[RPBE-D3//r2SCAN+rVV10] ZnEt2 adsorbed on bare Si0.5Ge0.5(100), with buckled dimers (p(2×2)), coverage 0.82 per nm², reacted: split into ZnC2H5 (on Ge) and C2H5 (on Si), 1 Zn-C bond opened (remark: the same calculation in r2SCAN+rVV10 missed its lab check; one random arrangement of the alloy; other products may be lower): reactive adsorption energy from the gas (negative if exothermic) = -2.27 eV
[r2SCAN+rVV10] EtOH adsorbed on hydroxylated bixbyite Y2O3(111), with 3.1 bridging OH per nm², coverage 0.52 per nm², reacted: split into C2H5O (on Y) and H (on O), 1 O-H bond opened (remark: not checked against measurements; other products may be lower): reactive adsorption energy from the gas (negative if exothermic) = -1.51 eV
[vdW-DF2] H2S on clean Ta-terminated θ-TaN(0001), coverage 1.12 per nm², reacted: split into S (on Ta) and 2 × H (on Ta), 2 S-H bonds opened (remark: the same calculation in r2SCAN+rVV10 missed its lab check; the surface is metastable, as it has a lower form; other products may be lower): reactive adsorption energy from the gas (negative if exothermic) = -5.62 eV
[vdW-DF2] Si(nPr)Cl3 adsorbed on bare Co(0001), coverage 1.19 per nm², reacted: split into SiC3H7Cl (on Co) and 2 × Cl (on Co), 2 Si-Cl bonds opened (remark: the same calculation in r2SCAN+rVV10 missed its lab check; other products may be lower): reactive adsorption energy from the gas (negative if exothermic) = -1.22 eV
[ωB97M-V//r2SCAN+rVV10] atomic fluorine adsorbed on the GaN(10-10) surface with one NH2 on each topmost Ga atom and one H on each topmost N atom, coverage 1.01 per nm², reacted: on 1 Ga, H2N came loose from the slab, and in the surface 1 Ga-N bond opened (remark: not checked against measurements; other products may be lower): reactive adsorption energy from the gas (negative if exothermic) = -2.35 eV
[rev-vdW-DF2//r2SCAN+rVV10] SiCl4 adsorbed on bare Si(111), with adatoms and rest atoms (2×2), coverage 0.65 per nm², reacted: split into SiCl3 (on Si) and Cl (on Si), 1 Si-Cl bond opened (remark: the same calculation in r2SCAN+rVV10 missed its lab check; other products may be lower): reactive adsorption energy from the gas (negative if exothermic) = -2.21 eV
[r2SCAN+rVV10] SiMe3(OMe) adsorbed on bare RuO2(110), coverage 0.85 per nm², reacted: split into SiC3H9 (on O) and CH3O (on Ru), 1 Si-O bond opened (remark: this method missed its lab check; the slab's magnetism is unchecked; the slab's magnetism is probably much exaggerated; other products may be lower): reactive adsorption energy from the gas (negative if exothermic) = -2.37 eV
[ωB97M-V//r2SCAN+rVV10] SiH2I2 on fluorinated wurtzite ZnO(10-10) with 11.9 F/nm², coverage 0.75 per nm², reacted: split into SiH2FI (with F from the surface, unbound) and I (on Zn), 1 I-Si bond opened (remark: not checked against measurements; the surface is metastable, as it has a lower form; other products may be lower): reactive adsorption energy from the gas (negative if exothermic) = -1.99 eV
[HSE06-D3//r2SCAN+rVV10] SiMe2(NMe2)2 adsorbed on bare monoclinic HfO2(-111), coverage 0.76 per nm², reacted: split into SiC4H12N (on Hf and O) and C2H6N (on Hf), 1 Si-N bond opened (remark: not checked against measurements; other products may be lower): reactive adsorption energy from the gas (negative if exothermic) = -2.86 eV
[ωB97M-V//r2SCAN+rVV10] SiF4 adsorbed on amorphous Al2O3 with 7.2 F per nm², coverage 0.90 per nm², reacted: split into SiF3 (on Al, F and O) and F (on Al), 1 Si-F bond opened (remark: not checked against measurements; one small patch, and a learned potential made the glass; the surface is metastable, as it has a lower form; other products may be lower): reactive adsorption energy from the gas (negative if exothermic) = -1.45 eV
[rev-vdW-DF2] dicobalt hexacarbonyl tert-butylacetylene adsorbed on Ir(111), with a quarter layer of O in fcc hollows (2×2), coverage 0.98 per nm², reacted: split into Co2C10H10O4 (on Ir), CO (on Ir and O) and CO2 (with O from the surface, unbound), 3 Co-C bonds opened and 1 Co-C bond formed (remark: not checked against measurements; other products may be lower): reactive adsorption energy from the gas (negative if exothermic) = -4.56 eV
[ωB97M-V//r2SCAN+rVV10] CH2 on an a-SiO2 surface with an OH density of 4.1 nm⁻², coverage 0.69 per nm², reacted: CH3 (with H from the surface, on O) (remark: the same calculation in r2SCAN+rVV10 missed its lab check; one small patch, and a learned potential made the glass; the surface is metastable, as it has a lower form; other products may be lower): reactive adsorption energy from the gas (negative if exothermic) = -4.11 eV
[vdW-DF2] MeSO3H adsorbed on Mo(110), with half a layer of O in threefold hollows (2×1), coverage 0.89 per nm², reacted: split into CH3SO3 (on Mo) and H (on O), 1 O-H bond opened (remark: not checked against measurements; other products may be lower): reactive adsorption energy from the gas (negative if exothermic) = -1.44 eV
[rev-vdW-DF2] WOCl4 adsorbate on the clean (110) surface of tungsten, coverage 0.88 per nm², reacted: split into WOCl (on W) and 3 × Cl (on W), 3 W-Cl bonds opened (remark: the same calculation in r2SCAN+rVV10 missed its lab check; other products may be lower): reactive adsorption energy from the gas (negative if exothermic) = -7.22 eV
[RPBE-D3//r2SCAN+rVV10] CF2 on hydroxyl-covered rutile SnO2 (110) with μ1-OH and bridging OH densities of 4.7 and 4.7 nm⁻², respectively, coverage 0.78 per nm², reacted: CHOF2 (with OH from the surface, on Sn) (remark: not checked against measurements; depends on the slab's thickness; other products may be lower): reactive adsorption energy from the gas (negative if exothermic) = -1.72 eV
[rev-vdW-DF2//r2SCAN+rVV10] HCl adsorbed on β-Si3N4(10-10) with 4.5 NH2 and 4.5 NH per nm², coverage 0.76 per nm², reacted: split into Cl (unbound) and H (on N), 1 Cl-H bond opened (remark: not checked against measurements; other products may be lower): reactive adsorption energy from the gas (negative if exothermic) = -1.46 eV